Calculated properties

MgHgCd2Se4 (I-42m) by r²SCAN+rVV10 -> shear modulus 15 GPa, Young's modulus 40 GPa